Computed values

crystal, space group, case, functional, result
RhPt3Al4, R3, -, rev-vdW-DF2, density of electronic states g(E) within roughly 0.4 eV on either side of the Fermi level 0.412 states/eV per atom
NbCl2BrI, Immm, "neutral I vacancy defect (Vac_I), supercell size: 30 atoms", r2SCAN+rVV10, theoretical largest spacing between adjacent energy levels near the Fermi level 1.020 eV; theoretical gap between the highest occupied and lowest unoccupied levels 0.000 eV
Nb2CuAl3, P6_3/mmc, "Pd incorporated on the Cu sublattice (Pd_Cu), doped with 16.7% palladium", r2SCAN, density of electronic states g(E) within roughly 0.4 eV on either side of the Fermi level 0.333 states/eV per atom
GaAlBAs3, Imm2, "(100) surface, 7.5 Å slab", vdW-DF3-opt2, ionization potential (IP) 4.91 eV